Simulation summary

r2SCAN gives PdYCa (C2/m, monoclinic) an atomic volume of 29.7 Å³ per atom.
r2SCAN with spin–orbit coupling gives K4Mo2O6S2·3H2O (C2/c) a VB spin splitting of 0.00 meV, a valence-band spin-splitting constant of 0.00 eV Å, a spin splitting of the conduction band of 0.00 meV and a spin-splitting strength α in the conduction band of 0.00 eV Å.
r2SCAN+U predicts that In₂NiPbO₆ (R3, rhombohedral) has an energy offset ΔE to the next same-spin valence band of 0.00 eV.
r2SCAN predicts that Sn₂Au₃Ge₂ (C2/m, monoclinic) has an optical dielectric constant (real part, 633 nm) of -22 and an ε″(633 nm) of 26.